Relaxed structures from a DFT study of the reaction N-TiCl3* + N2H4 → N-TiCl2(NHNH2)* + HCl (co-reactant's ligand exchange; following N-H* + TiCl4 → N-TiCl3* + HCl; the grafted Ti is bonded to one N and two NH of the surface) on TiN(111), with a full layer of NH in the places of the next N

They can include metastable forms and reference structures, such as a clean host or a free molecule. Learned potentials proposed many of the starting structures, and made any amorphous part.

A slab (Cl3H15N50O12Ti49), relaxed in r2SCAN+rVV10 with the first 48 atoms held:
129
Lattice="10.3475 0 0 -5.1737 8.9612 0 0 0 27.5" pbc="T T F"
O 1.725 0 6
O 6.898 0 6
O -0.862 1.494 6
O 4.312 1.494 6
O 1.725 2.987 6
O 6.898 2.987 6
O -0.862 4.481 6
O 4.312 4.481 6
O -3.449 5.974 6
O 1.725 5.974 6
O -0.862 7.468 6
O 4.312 7.468 6
Ti 3.449 0 6.95
Ti 8.623 0 6.95
Ti 0.862 1.494 6.95
Ti 6.036 1.494 6.95
Ti -1.725 2.987 6.95
Ti 3.449 2.987 6.95
Ti 0.862 4.481 6.95
Ti 6.036 4.481 6.95
Ti -1.725 5.974 6.95
Ti 3.449 5.974 6.95
Ti -4.312 7.468 6.95
Ti 0.862 7.468 6.95
N 0 0 8.17
N 5.174 0 8.17
N 2.587 1.494 8.17
N 7.761 1.494 8.17
N 0 2.987 8.17
N 5.174 2.987 8.17
N -2.587 4.481 8.17
N 2.587 4.481 8.17
N 0 5.974 8.17
N 5.174 5.974 8.17
N -2.587 7.468 8.17
N 2.587 7.468 8.17
Ti 1.725 0 9.389
Ti 6.898 0 9.389
Ti -0.862 1.494 9.389
Ti 4.312 1.494 9.389
Ti 1.725 2.987 9.389
Ti 6.898 2.987 9.389
Ti -0.862 4.481 9.389
Ti 4.312 4.481 9.389
Ti -3.449 5.974 9.389
Ti 1.725 5.974 9.389
Ti -0.862 7.468 9.389
Ti 4.312 7.468 9.389
N 3.449 0 10.613
N 8.616 0.006 10.614
N 0.859 1.489 10.611
N 6.034 1.498 10.614
N -1.724 2.988 10.614
N 3.448 2.983 10.61
N 0.864 4.48 10.61
N 6.042 4.48 10.61
N -1.718 5.975 10.61
N 3.45 5.974 10.607
N -4.31 7.466 10.61
N 0.862 7.475 10.613
Ti 5.173 0.01 11.839
Ti 2.579 1.49 11.838
Ti 7.754 1.5 11.841
Ti 0.005 2.985 11.83
Ti 5.168 2.999 11.834
Ti -2.579 4.488 11.838
Ti 2.59 4.484 11.82
Ti 0.012 5.977 11.828
Ti 5.171 5.973 11.819
Ti -2.587 7.463 11.828
Ti 2.593 7.458 11.825
Ti 5.165 8.953 11.829
N 1.727 2.982 13.04
N 4.305 4.494 13.042
N -3.446 5.97 13.039
N 1.725 5.983 13.042
N 4.304 7.473 13.042
N 6.893 0.011 13.054
N 4.315 1.49 13.053
N 9.483 1.492 13.058
N 6.9 2.984 13.052
N -0.847 4.476 13.055
N -0.861 7.468 13.054
N -3.453 8.946 13.055
Ti 3.441 5.996 14.238
Ti 8.601 0.01 14.318
Ti 0.857 1.475 14.303
Ti 3.437 2.96 14.253
Ti 8.621 2.983 14.326
Ti 0.873 4.471 14.257
Ti 6.066 4.477 14.253
Ti -1.701 5.97 14.301
Ti -4.305 7.455 14.256
Ti 0.87 7.49 14.305
Ti -1.718 8.959 14.325
Ti 5.992 1.561 14.356
N 2.566 1.475 15.325
N -2.561 4.488 15.326
N 2.581 7.477 15.333
N 5.164 0.011 15.35
N 7.758 1.506 15.352
N 0.02 2.986 15.353
N 5.135 3.061 15.398
N 2.67 4.458 15.446
N 5.143 5.901 15.445
N 0.029 5.97 15.35
N -2.592 7.449 15.354
N 5.168 8.935 15.351
H 2.671 1.597 16.338
H 7.626 4.493 16.339
H 2.116 4.582 16.3
H 5.363 6.419 16.301
H 2.687 7.278 16.337
H 7.61 1.417 16.381
H 0.005 2.984 16.369
H 0.023 5.991 16.367
H -2.584 7.455 16.37
H 0.133 8.906 16.384
H 5.157 8.953 16.367
Ti 4.413 4.298 16.685
H 6.051 1.875 17.932
N 6.751 1.153 18.088
Cl 3.489 2.665 18.098
Cl 6.284 4.556 18.092
Cl 3.248 6.057 18.061
N 0.875 8.859 18.126
H 1.57 8.118 18.19
H 7.175 1.365 18.988
H 0.284 8.797 18.952

A slab (Cl3H15N50O12Ti49), relaxed in r2SCAN+rVV10 with the first 48 atoms held:
129
Lattice="10.3475 0 0 -5.1737 8.9612 0 0 0 27.5" pbc="T T F"
O 1.725 0 6
O 6.898 0 6
O -0.862 1.494 6
O 4.312 1.494 6
O 1.725 2.987 6
O 6.898 2.987 6
O -0.862 4.481 6
O 4.312 4.481 6
O -3.449 5.974 6
O 1.725 5.974 6
O -0.862 7.468 6
O 4.312 7.468 6
Ti 3.449 0 6.95
Ti 8.623 0 6.95
Ti 0.862 1.494 6.95
Ti 6.036 1.494 6.95
Ti -1.725 2.987 6.95
Ti 3.449 2.987 6.95
Ti 0.862 4.481 6.95
Ti 6.036 4.481 6.95
Ti -1.725 5.974 6.95
Ti 3.449 5.974 6.95
Ti -4.312 7.468 6.95
Ti 0.862 7.468 6.95
N 0 0 8.17
N 5.174 0 8.17
N 2.587 1.494 8.17
N 7.761 1.494 8.17
N 0 2.987 8.17
N 5.174 2.987 8.17
N -2.587 4.481 8.17
N 2.587 4.481 8.17
N 0 5.974 8.17
N 5.174 5.974 8.17
N -2.587 7.468 8.17
N 2.587 7.468 8.17
Ti 1.725 0 9.389
Ti 6.898 0 9.389
Ti -0.862 1.494 9.389
Ti 4.312 1.494 9.389
Ti 1.725 2.987 9.389
Ti 6.898 2.987 9.389
Ti -0.862 4.481 9.389
Ti 4.312 4.481 9.389
Ti -3.449 5.974 9.389
Ti 1.725 5.974 9.389
Ti -0.862 7.468 9.389
Ti 4.312 7.468 9.389
N 3.451 0 10.613
N 8.616 0.004 10.615
N 0.859 1.489 10.608
N 6.035 1.497 10.614
N -1.723 2.986 10.614
N 3.448 2.985 10.609
N 0.864 4.481 10.61
N 6.041 4.48 10.609
N -1.717 5.974 10.609
N 3.448 5.977 10.607
N -4.311 7.466 10.609
N 0.861 7.475 10.617
Ti 5.171 0.012 11.842
Ti 2.58 1.493 11.831
Ti 7.752 1.497 11.845
Ti 0.008 2.984 11.822
Ti 5.171 2.998 11.831
Ti -2.578 4.485 11.834
Ti 2.588 4.49 11.82
Ti 0.009 5.976 11.838
Ti 5.167 5.972 11.816
Ti -2.582 7.461 11.823
Ti 2.592 7.462 11.836
Ti 5.164 8.956 11.829
N 4.312 1.489 13.048
N 1.725 2.982 13.036
N 6.9 2.984 13.047
N 4.304 4.492 13.04
N -3.445 5.969 13.034
N 1.727 5.983 13.049
N 4.303 7.471 13.045
N -3.454 8.946 13.045
N 6.895 0.013 13.067
N 9.484 1.49 13.055
N -0.846 4.482 13.054
N -0.86 7.468 13.06
Ti 3.442 2.954 14.246
Ti 6.071 4.472 14.248
Ti 6.036 7.459 14.244
Ti 8.62 0.003 14.338
Ti 0.852 1.471 14.301
Ti 6.003 1.56 14.349
Ti -1.711 3 14.295
Ti 0.877 4.472 14.258
Ti -1.711 5.984 14.322
Ti 3.44 5.988 14.251
Ti 0.874 7.485 14.314
Ti -1.739 8.948 14.314
N 2.565 1.471 15.317
N -2.56 4.488 15.322
N -2.598 7.453 15.346
N 2.586 7.47 15.347
N 5.17 8.933 15.342
N 5.163 0.015 15.359
N 7.76 1.514 15.361
N 0.022 2.985 15.351
N 5.135 3.048 15.386
N 2.673 4.46 15.449
N 5.157 5.877 15.444
N 0.027 5.968 15.354
H 2.664 1.637 16.324
H 2.119 4.524 16.307
H 7.628 4.469 16.335
H 5.364 6.441 16.273
H 0.121 0.02 16.376
H 5.147 0.048 16.376
H 7.735 1.551 16.377
H 0.011 2.969 16.367
H -0.001 5.973 16.37
H 2.702 7.316 16.356
H -2.766 7.492 16.368
Ti 4.44 4.275 16.691
H 1.564 0.729 18.126
Cl 3.275 2.743 18.085
Cl 6.317 4.247 18.091
Cl 3.528 6.124 18.082
N 0.831 0.025 18.157
H 5.905 7.002 18.248
N -3.698 7.695 18.169
H 0.308 0.178 19.017
H -3.132 7.58 19.008

A slab (Cl3H15N50O12Ti49), relaxed in r2SCAN+rVV10 with the first 48 atoms held:
129
Lattice="10.3475 0 0 -5.1737 8.9612 0 0 0 27.5" pbc="T T F"
O 1.725 0 6
O 6.898 0 6
O -0.862 1.494 6
O 4.312 1.494 6
O 1.725 2.987 6
O 6.898 2.987 6
O -0.862 4.481 6
O 4.312 4.481 6
O -3.449 5.974 6
O 1.725 5.974 6
O -0.862 7.468 6
O 4.312 7.468 6
Ti 3.449 0 6.95
Ti 8.623 0 6.95
Ti 0.862 1.494 6.95
Ti 6.036 1.494 6.95
Ti -1.725 2.987 6.95
Ti 3.449 2.987 6.95
Ti 0.862 4.481 6.95
Ti 6.036 4.481 6.95
Ti -1.725 5.974 6.95
Ti 3.449 5.974 6.95
Ti -4.312 7.468 6.95
Ti 0.862 7.468 6.95
N 0 0 8.17
N 5.174 0 8.17
N 2.587 1.494 8.17
N 7.761 1.494 8.17
N 0 2.987 8.17
N 5.174 2.987 8.17
N -2.587 4.481 8.17
N 2.587 4.481 8.17
N 0 5.974 8.17
N 5.174 5.974 8.17
N -2.587 7.468 8.17
N 2.587 7.468 8.17
Ti 1.725 0 9.389
Ti 6.898 0 9.389
Ti -0.862 1.494 9.389
Ti 4.312 1.494 9.389
Ti 1.725 2.987 9.389
Ti 6.898 2.987 9.389
Ti -0.862 4.481 9.389
Ti 4.312 4.481 9.389
Ti -3.449 5.974 9.389
Ti 1.725 5.974 9.389
Ti -0.862 7.468 9.389
Ti 4.312 7.468 9.389
N 3.45 -0.001 10.612
N 8.617 0.005 10.616
N 0.86 1.487 10.609
N 6.035 1.498 10.615
N -1.723 2.987 10.612
N 3.448 2.984 10.609
N 0.864 4.48 10.61
N 6.04 4.482 10.61
N -1.719 5.974 10.608
N 3.447 5.976 10.61
N 0.862 7.476 10.615
N 6.035 7.467 10.61
Ti 5.177 0.013 11.839
Ti 2.58 1.49 11.832
Ti 7.754 1.501 11.841
Ti 0.005 2.979 11.822
Ti 5.169 2.999 11.832
Ti -2.58 4.485 11.832
Ti 2.589 4.484 11.822
Ti 0.012 5.979 11.828
Ti 5.167 5.976 11.822
Ti -2.588 7.462 11.821
Ti 2.589 7.464 11.836
Ti 5.166 8.954 11.836
N 4.311 1.492 13.048
N 1.726 2.983 13.038
N 6.898 2.984 13.05
N -0.845 4.479 13.046
N 4.305 4.492 13.045
N -3.445 5.97 13.039
N 1.727 5.984 13.048
N -0.857 7.469 13.049
N 6.888 0.012 13.07
N 9.482 1.49 13.058
N 4.307 7.47 13.051
N -3.458 8.944 13.053
Ti 8.607 0.003 14.317
Ti 0.856 1.48 14.302
Ti -1.715 2.993 14.298
Ti 3.439 2.956 14.254
Ti 0.87 4.477 14.256
Ti 6.067 4.47 14.257
Ti -1.705 5.971 14.299
Ti 3.444 5.992 14.251
Ti -4.299 7.455 14.276
Ti 0.864 7.474 14.335
Ti -1.742 8.953 14.294
Ti 5.995 1.556 14.352
N 2.568 1.472 15.318
N -2.557 4.486 15.318
N 0.02 5.963 15.333
N -2.591 7.452 15.344
N 2.584 7.471 15.346
N 5.153 0.008 15.364
N 7.757 1.513 15.361
N 0.018 2.988 15.35
N 5.134 3.05 15.392
N 5.166 8.939 15.356
N 2.671 4.457 15.45
N 5.152 5.888 15.45
H 2.657 1.588 16.333
H 7.635 4.469 16.331
H 2.109 4.576 16.3
H 5.363 6.402 16.311
H 5.082 0.06 16.377
H 7.725 1.546 16.377
H 0.01 3.013 16.366
H -0.056 5.936 16.373
H 2.695 7.296 16.353
H -2.413 7.45 16.359
H -5.157 8.952 16.372
Ti 4.414 4.265 16.704
Cl 3.41 2.68 18.087
Cl 6.325 4.395 18.095
Cl 3.367 6.061 18.07
H 0.422 7.059 18.146
H -2.249 6.153 18.229
N -0.267 6.316 18.178
N -1.575 6.916 18.246
H -0.054 5.765 19.007
H -1.71 7.397 19.133

A slab (Cl3H15N50O12Ti49), relaxed in r2SCAN+rVV10 with the first 48 atoms held:
129
Lattice="10.3475 0 0 -5.1737 8.9612 0 0 0 27.5" pbc="T T F"
O 1.725 0 6
O 6.898 0 6
O -0.862 1.494 6
O 4.312 1.494 6
O 1.725 2.987 6
O 6.898 2.987 6
O -0.862 4.481 6
O 4.312 4.481 6
O -3.449 5.974 6
O 1.725 5.974 6
O -0.862 7.468 6
O 4.312 7.468 6
Ti 3.449 0 6.95
Ti 8.623 0 6.95
Ti 0.862 1.494 6.95
Ti 6.036 1.494 6.95
Ti -1.725 2.987 6.95
Ti 3.449 2.987 6.95
Ti 0.862 4.481 6.95
Ti 6.036 4.481 6.95
Ti -1.725 5.974 6.95
Ti 3.449 5.974 6.95
Ti -4.312 7.468 6.95
Ti 0.862 7.468 6.95
N 0 0 8.17
N 5.174 0 8.17
N 2.587 1.494 8.17
N 7.761 1.494 8.17
N 0 2.987 8.17
N 5.174 2.987 8.17
N -2.587 4.481 8.17
N 2.587 4.481 8.17
N 0 5.974 8.17
N 5.174 5.974 8.17
N -2.587 7.468 8.17
N 2.587 7.468 8.17
Ti 1.725 0 9.389
Ti 6.898 0 9.389
Ti -0.862 1.494 9.389
Ti 4.312 1.494 9.389
Ti 1.725 2.987 9.389
Ti 6.898 2.987 9.389
Ti -0.862 4.481 9.389
Ti 4.312 4.481 9.389
Ti -3.449 5.974 9.389
Ti 1.725 5.974 9.389
Ti -0.862 7.468 9.389
Ti 4.312 7.468 9.389
N 3.45 0 10.614
N 8.617 0.005 10.612
N 0.859 1.489 10.609
N 6.034 1.498 10.615
N -1.724 2.988 10.614
N 3.448 2.982 10.609
N 0.863 4.48 10.611
N 6.042 4.48 10.608
N -1.718 5.975 10.61
N 3.45 5.975 10.607
N -4.31 7.466 10.61
N 0.861 7.476 10.613
Ti 5.173 0.009 11.841
Ti 2.577 1.491 11.837
Ti 7.755 1.5 11.839
Ti 0.006 2.984 11.829
Ti 5.168 2.999 11.833
Ti -2.579 4.487 11.838
Ti 2.59 4.482 11.818
Ti 0.012 5.98 11.83
Ti 5.171 5.973 11.819
Ti -2.586 7.463 11.83
Ti 2.593 7.459 11.825
Ti 5.166 8.954 11.827
N 1.727 2.982 13.039
N 4.304 4.493 13.043
N -3.446 5.97 13.04
N 1.724 5.984 13.042
N 4.305 7.472 13.041
N 6.892 0.011 13.055
N 4.313 1.491 13.051
N 9.485 1.492 13.054
N 6.9 2.983 13.052
N -0.847 4.476 13.054
N -0.86 7.469 13.059
N -3.453 8.945 13.055
Ti 3.436 5.993 14.238
Ti 3.456 -0.001 14.327
Ti 8.602 0.007 14.306
Ti 0.856 1.472 14.3
Ti 3.439 2.96 14.253
Ti 8.623 2.982 14.325
Ti 0.872 4.468 14.256
Ti 6.067 4.479 14.252
Ti -1.704 5.971 14.303
Ti 0.867 7.492 14.318
Ti 6.04 7.455 14.257
Ti 6.002 1.565 14.356
N 2.568 1.476 15.325
N -2.561 4.49 15.325
N 2.583 7.478 15.333
N 5.166 0.009 15.353
N 7.757 1.508 15.351
N 0.02 2.983 15.354
N 5.129 3.058 15.398
N 2.666 4.47 15.444
N 5.152 5.892 15.446
N 0.027 5.966 15.351
N -2.595 7.45 15.353
N 5.164 8.935 15.35
H 2.644 1.615 16.338
H 2.109 4.538 16.301
H 7.629 4.459 16.337
H 5.323 6.432 16.301
H 2.703 7.287 16.337
H 5.318 0.093 16.382
H 7.743 1.352 16.385
H 0.009 2.977 16.371
H 0.017 5.982 16.367
H -2.585 7.461 16.369
H 5.148 8.95 16.367
Ti 4.419 4.301 16.685
H 5.698 1.672 17.932
N 5.973 0.704 18.087
N 7.412 0.684 18.126
Cl 3.261 2.81 18.092
Cl 6.295 4.286 18.098
Cl 3.475 6.189 18.061
H 2.531 8.673 18.188
H 5.577 0.442 18.988
H 7.76 1.163 18.954

A slab (Cl2H14N50O12Ti49), relaxed in r2SCAN+rVV10 with the first 48 atoms held:
127
Lattice="10.3475 0 0 -5.1737 8.9612 0 0 0 27.5" pbc="T T F"
O 1.725 0 6
O 6.898 0 6
O -0.862 1.494 6
O 4.312 1.494 6
O 1.725 2.987 6
O 6.898 2.987 6
O -0.862 4.481 6
O 4.312 4.481 6
O -3.449 5.974 6
O 1.725 5.974 6
O -0.862 7.468 6
O 4.312 7.468 6
Ti 3.449 0 6.95
Ti 8.623 0 6.95
Ti 0.862 1.494 6.95
Ti 6.036 1.494 6.95
Ti -1.725 2.987 6.95
Ti 3.449 2.987 6.95
Ti 0.862 4.481 6.95
Ti 6.036 4.481 6.95
Ti -1.725 5.974 6.95
Ti 3.449 5.974 6.95
Ti -4.312 7.468 6.95
Ti 0.862 7.468 6.95
N 0 0 8.17
N 5.174 0 8.17
N 2.587 1.494 8.17
N 7.761 1.494 8.17
N 0 2.987 8.17
N 5.174 2.987 8.17
N -2.587 4.481 8.17
N 2.587 4.481 8.17
N 0 5.974 8.17
N 5.174 5.974 8.17
N -2.587 7.468 8.17
N 2.587 7.468 8.17
Ti 1.725 0 9.389
Ti 6.898 0 9.389
Ti -0.862 1.494 9.389
Ti 4.312 1.494 9.389
Ti 1.725 2.987 9.389
Ti 6.898 2.987 9.389
Ti -0.862 4.481 9.389
Ti 4.312 4.481 9.389
Ti -3.449 5.974 9.389
Ti 1.725 5.974 9.389
Ti -0.862 7.468 9.389
Ti 4.312 7.468 9.389
N 3.451 0 10.613
N 8.618 0.003 10.616
N 0.858 1.49 10.61
N 6.035 1.495 10.613
N -1.723 2.986 10.612
N 3.446 2.985 10.609
N 0.863 4.481 10.611
N 6.04 4.48 10.607
N -1.717 5.975 10.609
N 3.448 5.976 10.609
N -4.311 7.468 10.611
N 0.863 7.474 10.616
Ti 5.176 0.009 11.843
Ti 2.578 1.489 11.834
Ti 7.755 1.496 11.842
Ti 0.002 2.985 11.829
Ti 5.166 2.995 11.825
Ti -2.577 4.489 11.827
Ti 2.589 4.488 11.827
Ti 0.008 5.976 11.838
Ti 5.169 5.972 11.816
Ti -2.584 7.463 11.828
Ti 2.592 7.463 11.837
Ti 5.167 8.957 11.836
N 4.315 1.492 13.047
N 1.729 2.982 13.04
N 6.901 2.986 13.036
N 4.304 4.49 13.041
N -3.444 5.971 13.034
N 6.894 0.011 13.068
N 9.483 1.489 13.061
N -0.851 4.479 13.056
N 1.727 5.982 13.052
N -0.859 7.467 13.059
N 4.302 7.471 13.05
N -3.455 8.947 13.052
Ti 6.069 4.472 14.231
Ti 6.04 7.456 14.248
Ti 8.601 0.02 14.341
Ti 0.861 1.478 14.3
Ti 6.005 1.55 14.336
Ti -1.711 2.998 14.299
Ti 3.451 2.961 14.263
Ti 0.882 4.47 14.261
Ti -1.708 5.964 14.309
Ti 3.437 5.985 14.262
Ti 0.869 7.479 14.314
Ti -1.734 8.954 14.299
N 2.572 1.475 15.322
N -2.567 4.481 15.336
N 5.161 0.011 15.358
N 7.758 1.513 15.358
N 0.023 2.986 15.351
N 5.158 3.039 15.373
N 2.656 4.467 15.431
N 5.169 5.885 15.415
N 0.022 5.968 15.356
N -2.596 7.451 15.35
N 2.589 7.465 15.36
N 5.173 8.933 15.355
H 2.651 1.611 16.335
H 2.175 4.476 16.334
H 7.533 4.459 16.331
H 5.314 6.425 16.274
H 5.158 0.066 16.372
H 7.585 1.722 16.352
H 0.004 2.977 16.367
H 0.008 5.956 16.372
H 2.696 7.349 16.37
H -2.609 7.473 16.366
H 5.179 8.944 16.372
Ti 4.544 4.258 16.736
N 6.116 3.997 17.844
N 6.724 2.722 18.05
Cl 3.326 2.739 18.103
Cl 3.919 6.149 18.162
H 6.009 2.091 18.416
H 6.109 4.547 18.7
H 7.438 2.806 18.767

A slab (Cl2H14N50O12Ti49), relaxed in r2SCAN+rVV10 with the first 48 atoms held:
127
Lattice="10.3475 0 0 -5.1737 8.9612 0 0 0 27.5" pbc="T T F"
O 1.725 0 6
O 6.898 0 6
O -0.862 1.494 6
O 4.312 1.494 6
O 1.725 2.987 6
O 6.898 2.987 6
O -0.862 4.481 6
O 4.312 4.481 6
O -3.449 5.974 6
O 1.725 5.974 6
O -0.862 7.468 6
O 4.312 7.468 6
Ti 3.449 0 6.95
Ti 8.623 0 6.95
Ti 0.862 1.494 6.95
Ti 6.036 1.494 6.95
Ti -1.725 2.987 6.95
Ti 3.449 2.987 6.95
Ti 0.862 4.481 6.95
Ti 6.036 4.481 6.95
Ti -1.725 5.974 6.95
Ti 3.449 5.974 6.95
Ti -4.312 7.468 6.95
Ti 0.862 7.468 6.95
N 0 0 8.17
N 5.174 0 8.17
N 2.587 1.494 8.17
N 7.761 1.494 8.17
N 0 2.987 8.17
N 5.174 2.987 8.17
N -2.587 4.481 8.17
N 2.587 4.481 8.17
N 0 5.974 8.17
N 5.174 5.974 8.17
N -2.587 7.468 8.17
N 2.587 7.468 8.17
Ti 1.725 0 9.389
Ti 6.898 0 9.389
Ti -0.862 1.494 9.389
Ti 4.312 1.494 9.389
Ti 1.725 2.987 9.389
Ti 6.898 2.987 9.389
Ti -0.862 4.481 9.389
Ti 4.312 4.481 9.389
Ti -3.449 5.974 9.389
Ti 1.725 5.974 9.389
Ti -0.862 7.468 9.389
Ti 4.312 7.468 9.389
N 3.452 0 10.614
N 8.618 0.003 10.614
N 0.86 1.49 10.609
N 6.035 1.495 10.614
N -1.724 2.987 10.612
N 3.448 2.985 10.611
N 0.863 4.481 10.61
N 6.04 4.479 10.609
N -1.719 5.975 10.609
N 3.448 5.975 10.608
N -4.31 7.467 10.61
N 0.862 7.474 10.616
Ti 5.178 0.01 11.848
Ti 2.578 1.49 11.835
Ti 7.753 1.495 11.842
Ti 0.003 2.985 11.824
Ti 5.168 2.992 11.834
Ti -2.577 4.488 11.832
Ti 2.589 4.488 11.825
Ti 0.006 5.975 11.837
Ti 5.168 5.973 11.82
Ti -2.583 7.462 11.827
Ti 2.591 7.463 11.832
Ti 5.17 8.959 11.83
N 1.728 2.983 13.04
N 6.9 2.984 13.047
N 4.304 4.489 13.044
N -3.444 5.969 13.037
N 1.726 5.982 13.049
N 4.303 7.468 13.044
N 6.892 0.014 13.07
N -0.86 1.49 13.053
N 4.315 1.492 13.054
N -0.85 4.481 13.053
N -0.86 7.467 13.059
N -3.456 8.948 13.051
Ti 6.066 4.471 14.244
Ti 6.039 7.458 14.244
Ti 3.439 0.001 14.299
Ti 8.607 0.004 14.311
Ti 0.857 1.48 14.305
Ti -1.712 3 14.287
Ti 3.455 2.962 14.266
Ti 0.875 4.47 14.257
Ti -1.71 5.972 14.313
Ti 3.433 5.983 14.261
Ti 0.87 7.478 14.31
Ti 6.007 1.557 14.363
N 2.57 1.477 15.324
N -2.567 4.484 15.338
N 5.163 0.01 15.365
N 7.769 1.506 15.355
N 0.018 2.985 15.352
N 5.149 3.043 15.39
N 2.646 4.477 15.426
N 5.164 5.895 15.409
N 0.019 5.97 15.355
N -2.597 7.456 15.352
N 2.59 7.466 15.353
N 5.168 8.935 15.351
H 2.628 1.633 16.337
H 2.148 4.436 16.319
H 7.597 4.436 16.342
H 5.321 6.437 16.265
H 7.83 1.631 16.364
H 0.004 2.982 16.369
H 0.017 5.947 16.371
H 2.706 7.353 16.362
H -2.618 7.491 16.367
H 5.158 8.923 16.367
H -0.047 8.953 16.381
Ti 4.494 4.306 16.754
H 6.149 2.076 17.54
N 5.993 3.988 17.904
Cl 3.155 2.846 18.086
N 6.672 2.756 18.085
Cl 3.952 6.233 18.149
H 6.218 4.613 18.67
H 6.574 2.469 19.057

A slab (Cl2H14N50O12Ti49), relaxed in r2SCAN+rVV10 with the first 48 atoms held:
127
Lattice="10.3475 0 0 -5.1737 8.9612 0 0 0 27.5" pbc="T T F"
O 1.725 0 6
O 6.898 0 6
O -0.862 1.494 6
O 4.312 1.494 6
O 1.725 2.987 6
O 6.898 2.987 6
O -0.862 4.481 6
O 4.312 4.481 6
O -3.449 5.974 6
O 1.725 5.974 6
O -0.862 7.468 6
O 4.312 7.468 6
Ti 3.449 0 6.95
Ti 8.623 0 6.95
Ti 0.862 1.494 6.95
Ti 6.036 1.494 6.95
Ti -1.725 2.987 6.95
Ti 3.449 2.987 6.95
Ti 0.862 4.481 6.95
Ti 6.036 4.481 6.95
Ti -1.725 5.974 6.95
Ti 3.449 5.974 6.95
Ti -4.312 7.468 6.95
Ti 0.862 7.468 6.95
N 0 0 8.17
N 5.174 0 8.17
N 2.587 1.494 8.17
N 7.761 1.494 8.17
N 0 2.987 8.17
N 5.174 2.987 8.17
N -2.587 4.481 8.17
N 2.587 4.481 8.17
N 0 5.974 8.17
N 5.174 5.974 8.17
N -2.587 7.468 8.17
N 2.587 7.468 8.17
Ti 1.725 0 9.389
Ti 6.898 0 9.389
Ti -0.862 1.494 9.389
Ti 4.312 1.494 9.389
Ti 1.725 2.987 9.389
Ti 6.898 2.987 9.389
Ti -0.862 4.481 9.389
Ti 4.312 4.481 9.389
Ti -3.449 5.974 9.389
Ti 1.725 5.974 9.389
Ti -0.862 7.468 9.389
Ti 4.312 7.468 9.389
N 3.451 -0.001 10.612
N 8.617 0.005 10.614
N 0.862 1.491 10.607
N 6.035 1.497 10.615
N -1.724 2.987 10.613
N 3.449 2.985 10.61
N 0.862 4.481 10.61
N 6.04 4.48 10.611
N -1.72 5.974 10.608
N 3.447 5.976 10.608
N -4.31 7.467 10.609
N 0.861 7.475 10.614
Ti 5.177 0.011 11.844
Ti 2.581 1.489 11.834
Ti 7.753 1.498 11.844
Ti 0.004 2.982 11.825
Ti 5.169 2.992 11.836
Ti -2.577 4.485 11.838
Ti 2.59 4.487 11.822
Ti 0.007 5.978 11.832
Ti 5.167 5.976 11.821
Ti -2.585 7.462 11.824
Ti 2.587 7.467 11.831
Ti 5.169 8.959 11.824
N 1.731 2.983 13.037
N 4.307 4.489 13.049
N 1.724 5.983 13.046
N 6.901 5.967 13.04
N 4.304 7.469 13.044
N -3.457 8.945 13.049
N 6.89 0.015 13.069
N 4.315 1.492 13.053
N 9.485 1.493 13.054
N 6.9 2.985 13.056
N -0.847 4.479 13.055
N -0.861 7.466 13.056
Ti 3.443 0.002 14.293
Ti 8.613 -0.001 14.299
Ti 0.859 1.479 14.293
Ti -1.713 3.002 14.31
Ti 3.449 2.961 14.261
Ti 0.872 4.474 14.252
Ti 6.06 4.474 14.26
Ti -1.711 5.97 14.312
Ti 3.434 5.985 14.262
Ti -4.306 7.458 14.251
Ti 0.873 7.48 14.31
Ti 6.007 1.552 14.357
N 2.571 1.472 15.313
N -2.559 4.486 15.323
N 2.588 7.473 15.35
N 5.17 8.938 15.35
N 5.162 0.007 15.364
N 7.765 1.509 15.365
N 0.027 2.985 15.351
N 5.142 3.042 15.422
N 2.665 4.479 15.422
N 5.137 5.903 15.408
N 0.022 5.971 15.352
N -2.598 7.454 15.352
H 2.59 1.628 16.328
H 2.141 4.419 16.3
H 7.522 4.472 16.326
H 5.269 6.43 16.274
H 5.136 0.009 16.379
H 7.807 1.483 16.379
H 0.067 2.985 16.368
H 0.02 5.943 16.367
H 2.692 7.334 16.359
H -2.595 7.499 16.367
H -5.164 8.953 16.366
Ti 4.465 4.234 16.782
N 6.279 4.594 17.671
Cl 2.793 2.902 18.038
H 6.242 5.444 18.228
Cl 3.695 6.169 18.177
H 6.108 2.695 18.395
N 5.622 3.582 18.391
H 5.232 3.823 19.296
